1. InAu3Sn3 (space group R-3), (0001) surface, 11.9 Å film: DFT (LDA) (remark: doubtful: it includes the strain energy of another functional's geometry) surface energy 0.53 J/m²
2. scandium nickel silicide Sc₂Ni₆Si (space group #164), (0001) facet, 15.9-Å-thick slab: DFT (PBEsol) surface energy 1.82 J/m²
3. Ta₂AuAl intermetallic (space group #139), (100) facet, 5.8-Å-thick slab: DFT (PBEsol) surface energy 2.47 J/m²
4. palladium indium germanide Pd₅In₂Ge (space group #55), (100) facet, 14.0-Å-thick slab: DFT (PBEsol) surface energy 1.17 J/m²
5. Sc₂Cu₂Sn intermetallic (space group #127), (100) facet, 7.1-Å-thick slab: hybrid DFT (HSE06) (remark: doubtful: it includes the strain energy of another functional's geometry) surface energy 1.42 J/m²
6. Mg2HgZnSe4 (space group I-42m), (100) surface, 11.9 Å film: N12 (remark: doubtful: it includes the strain energy of another functional's geometry) surface energy 0.62 J/m²
7. Co3Si (space group I4/mcm), (101) surface, 4.0 Å film: DFT (PBEsol) surface energy 2.19 J/m²
8. ordered Mg₂.₅Zn₀.₅Ga₂ (110) surface (space group #123), 9.3-Å-thick slab: DFT (r2SCAN) (remark: doubtful: the cells may differ in a second way, such as a distortion that only some of them made, so their differences needn't come from the stated change) surface energy 0.68 J/m²
9. ReB2-type ruthenium diboride (101̄0) surface (space group #194), 10.0-Å-thick slab: SevenNet-l3i5 (machine-learned potential) surface energy 1.89 J/m²
10. Fe₂Al₃ intermetallic (space group #139), (001) facet, 21.4-Å-thick slab: WC (remark: doubtful: it includes the strain energy of another functional's geometry) surface energy 1.21 J/m²
11. AlIn₄As₂Sb₃ (100) surface (space group #44), 6.6-Å-thick slab: DFT (r2SCAN) surface energy 0.54 J/m²
12. NiAu₄ intermetallic (space group #87), (101) facet, 10.0-Å-thick slab: MACE-MPA-0 (machine-learned potential) surface energy 1.09 J/m²
13. AlGaNSb (010) surface (space group #9), 7.5-Å-thick slab: LDA (VWN) (remark: doubtful: it includes the strain energy of another functional's geometry) surface energy 0.79 J/m²
14. Pt₃Ge₂Si₂ (001) surface (space group #12), 5.0-Å-thick slab: hybrid DFT (HSE06) (remark: doubtful: it includes the strain energy of another functional's geometry) surface energy 1.11 J/m²
15. Sc₅SeS₅ (100) surface (space group #12), 10.9-Å-thick slab: r2SCAN+SOC (remark: doubtful: it includes the strain energy of another functional's geometry) surface energy 1.54 J/m²
16. WCoNi2 (space group I4/mmm), (100) surface, 7.0 Å film: DFT (PBEsol) surface energy 3.25 J/m²
17. MoPt₃Pd₃ intermetallic (space group #176), (0001) facet, 11.2-Å-thick slab: optB88-vdW (remark: doubtful: it includes the strain energy of another functional's geometry) surface energy 1.93 J/m²
18. indium bismuthide (112̄0) surface (space group #187), 15.4-Å-thick slab: AM05 (remark: doubtful: it includes the strain energy of another functional's geometry) surface energy 0.36 J/m²
19. Pb4SnS4Te (space group R3m), (11-20) surface, 6.3 Å film: DFT (PBEsol) (remark: doubtful: the cells may differ in a second way, such as a distortion that only some of them made, so their differences needn't come from the stated change) surface energy 0.49 J/m²
20. strontium gold tin selenide SrAu₂SnSe₄ (space group #23), (010) facet, 19.7-Å-thick slab: DFT (r2SCAN) surface energy 0.34 J/m²
21. Pd2GeSi (space group P21), (100) surface, 14.8 Å film: HSE03 (remark: doubtful: it includes the strain energy of another functional's geometry) surface energy 0.66 J/m²
22. Ni₃In intermetallic (space group #221), (311) facet, 5.6-Å-thick slab: hybrid DFT (HSE06) (remark: doubtful: it includes the strain energy of another functional's geometry) surface energy 1.36 J/m²
23. AuSnBi₂ intermetallic (space group #59), (100) facet, 7.8-Å-thick slab: PET-OMat-S (machine-learned potential) surface energy 0.35 J/m²
24. Sc4SiPS2 (space group I-4m2), (100) surface, 5.2 Å film: DFT (PBEsol) surface energy 0.85 J/m²
25. Ti₆RuCu₅ intermetallic (space group #35), (010) facet, 19.6-Å-thick slab: DFT (PBEsol) surface energy 1.93 J/m²
26. strontium palladium telluride SrPdTe (space group #109), (110) facet, 18.8-Å-thick slab: DFT (r2SCAN) surface energy 0.55 J/m²
27. Zr₂Pt₂Ga intermetallic (space group #15), (100) facet, 8.8-Å-thick slab: HSEsol (remark: doubtful: it includes the strain energy of another functional's geometry) surface energy 2.15 J/m²
28. barium copper bismuth selenide BaCuBiSe₃ (space group #11), (010) facet, 10.4-Å-thick slab: N12 (remark: doubtful: it includes the strain energy of another functional's geometry) surface energy 0.40 J/m²
29. InV₄C₂Sb (112̄0) surface (space group #187), 6.1-Å-thick slab: r2SCAN+SOC (remark: doubtful: it includes the strain energy of another functional's geometry) surface energy 1.97 J/m²
30. titanium cobalt germanide TiCoGe (space group #62), (100) facet, 9.2-Å-thick slab: PET-OMat-S (machine-learned potential) surface energy 1.98 J/m²
31. Y₃PTe₂ (101̄0) surface (space group #164), 14.3-Å-thick slab: r2SCAN+SOC surface energy 1.08 J/m²
32. GaAgSTe (010) surface (space group #9), 12.7-Å-thick slab: DFT (r2SCAN) surface energy 0.32 J/m²